Calculated properties

[r2SCAN with HSE06 band edges] Ga3AlP4 [P-43m], interstitial Cr, an ordered alloy (remark: a lower state may be missing): q_min (lowest stable charge state) = 0.00 e